Calculated properties

With HSE06 on r2SCAN geometries, we obtain for an In atom (bonded to 5 O; 3.97 Å from the defect) at an O vacancy (charge +2; the missing O was bonded to 2 In and 1 Ga; nearest metals In at 2.1 Å, In at 2.5 Å, Ga at 2.6 Å, Ga at 3.2 Å and Zn at 3.6 Å) in a-InGaZnO₄ at a low density of 5.53 g/cm³ (remark: such values missed their lab check, which had only other elements; a learned potential made the glass; includes a lasting rearrangement of the glass; the sign means little, as η is near 1) a nuclear quadrupole interaction constant C_Q(¹¹⁵In) of -258 MHz.